First-principles data

PBEsol on HSE06 geometries gives a substitutional Pt impurity in Ge (at the measured lattice, charge -1, spin 1/2, about Cs symmetry, nucleus: Ge with 4 Ge at 2.45 Å, 6.2 Å from the atom with the most spin, mean of 2 alike) (remark: not a gapped ground state in this method; sensitive to the k-mesh; rough, as it's sensitive to the k-mesh; the isotropic part lacks core polarization) an isotropic ⁷³Ge hyperfine constant of -8.67 MHz and a ⁷³Ge anisotropic hf coupling A_aniso (A∥ = A_iso + 2A_aniso) of -1.01 MHz.
HSE06 predicts that Tc on Ge's site in rutile GeO2 (P42/mnm) (charge -1, spin 1, about D2h symmetry, nucleus: Ge with 6 O at 1.85 to 1.93 Å, 3.42 Å from the atom with the most spin, mean of 4 alike) (remark: rough, as it's sensitive to the k-mesh; the isotropic part lacks core polarization) has an isotropic ⁷³Ge hyperfine constant of 2.44 MHz and a ⁷³Ge anisotropic hf coupling A_aniso (A∥ = A_iso + 2A_aniso) of -0.05 MHz.